## Pd2GdO4 (space group I4_1/a)
r²SCAN results
bulk modulus K: 171 GPa

## Na2ZnIn3 (space group Cm)
r²SCAN results
ωp,mid/ωp,max (principal values): 0.95
solar absorptance αs (flat surface): 38 %
daylight transmittance at a film thickness of 200 nm: 0.00 %
negative of the ratio of the real to the imaginary part of the permittivity at 555 nm: 0.18
555 nm reflectivity: 59 %
ΔR between polarizations at 555 nm: 18 points

## UGa2O6 (space group P-31m)
r2SCAN+U results
4-phonon to total scattering rate ratio τ_4ph⁻¹/τ_tot⁻¹ for heat-carrying modes (phonon BTE, r2SCAN+U, 300 K): 2.6 %

## rocksalt scandium monosulfide (space group Fm-3m)
G₀W₀@r2SCAN results
τe at 2 eV (G₀W₀): 2.3 fs
G0W0 electron inelastic mean free path at 2 eV: 0.72 nm
G0W0 electron inelastic mean free path at 5 eV: 0.4 nm
G0W0 quasiparticle lifetime of holes 2 eV below the Fermi level: 2.7 fs
G0W0 hole inelastic mean free path at 2 eV: 1.5 nm

## (100) NaCl-type thorium mononitride surface
r²SCAN results
work function: 2.23 eV
experiment: ThN (Fm-3m): work function = 3.1 eV

## SnMgP2 (space group I-42d), carriers: holes, per-atom: 0.05
PBEsol results
SC transition temperature (hole-doped, 0.05 h⁺/atom): 0.0 K
Tc (anisotropic, 0.05 holes/atom): 0.0 K
λep (hole-doped, 0.05 h⁺/atom): 0.29
electron-phonon-coupling-weighted log-average phonon energy at a hole concentration of 0.05 per atom: 12.9 meV

## Nb2Te (space group C2/m)
r²SCAN results
smallest principal plasma frequency: 1.90 eV
intraband plasma frequency maximised over crystal directions: 2.31 eV
plasma energy along the a direction: 2.30 eV
unscreened plasma frequency along b: 2.21 eV
ħω_p,c: 1.91 eV
root-mean-square Fermi speed ⟨v_F²⟩^(1/2): 2.65 10⁵ m/s

## Sc3TaN4 (space group Cmmm)
PBEsol results
ω_log: 32.8 meV
λL (clean limit): 41 nm
intrinsic coherence length ξ0: 469 nm
relative spread of the superconducting gap Δk across the Fermi surface: 197 %
λep⟨(ħω)²⟩: 972 meV²

## Cu4Rh (space group R-3m)
r²SCAN results
shear modulus G: 71 GPa
elastic modulus: 189 GPa

## triclinic Al11Mn4
r²SCAN results
ρ: 4.03 g/cm^3
E_compound − E_competing phases: 8 meV/atom
cohesive energy (E_coh): 3.72 eV atom⁻¹
N(EF): 0.30 per eV per atom

## AuZr2 (space group I4/mmm)
r2SCAN, from the Fermi surface results
⟨ωp⟩: 3.66 eV

## (101) InPtGe surface (space group P4/nmm)
r2SCAN+rVV10 results
γ_surf: 1.03 J m⁻²

## BaSiN2 (space group Cmce), temperature: 300, mass of: Ba, mass: 40.0
Boltzmann equation in r2SCAN, with Ba's mass set to 40 results
relative coherence contribution to the lattice thermal conductivity at 300 K (BTE, r2SCAN, one element's mass changed): 4.00 %
four-phonon contribution to the total scattering rate of heat-carrying phonons at 300 K with one element's mass modified (BTE, r2SCAN): 6.0 %
mean free path Λ50 at which the normalized cumulative κ_lat reaches 0.5 (r²SCAN BTE, one element's mass modified, T = 300 K): 27.8 nm
κph,a (300 K, r2SCAN BTE, modified mass for one atomic species): 12.20 W/m-K
κL along b at 300 K (r2SCAN, phonon BTE, modified mass for one element): 5.61 W/m-K
c-axis lattice thermal conductivity at 300 K from the Boltzmann transport equation in r2SCAN with the atomic mass of one element altered: 11.00 W/m-K

## (100) Zr4HfO surface (space group C2/c)
r²SCAN results
work function: 3.57 eV

## Heusler SnCuRh2
r²SCAN results
total magnetic moment per atom: 0.00 μ_B/atom

## LaAu2Zn3 (space group P6/mmm), (11-21) surface
r²SCAN results
γ_surf: 1.07 J m⁻²